Computed values

r²SCAN predicts that B2 Cr1 Ta1 V1 (I4/m, tetragonal) has a site magnetic moment (max.) of 0.55 μB, a μ_0M_s of 0.04 T and an absolute DOS spin polarization at EF of 35 %.